Calculated properties

Task: estimate the r²SCAN+rVV10 result for tetragonal Cu2Pd (I4/mmm).
Answer: density of states within about 0.2 eV of the Fermi level 0.255 states/eV per atom and mean Fermi velocity 9.139 10⁵ m/s

Task: estimate the optB88-vdW result for NbCo3Si4 (R3) (remark: doubtful: it includes the strain energy of another functional's geometry).
Answer: formation energy -0.26 eV/atom